Calculated properties

Q: What does rev-vdW-DF2 give for the decomposition of chemisorbed or physisorbed CHCHN to surface-bound C₂H₂ and N on Co/Si-terminated CoSi₂(110)?
A: The C-N distance in the transition state (breaking bond) is 2.08 Å, the magnitude of the transition state's imaginary frequency (rigid slab) is 206 cm-1, the net Bader charge on the adsorbate in the transition state is -2.78 e and the zero-point correction to the forward barrier is -0.06 eV.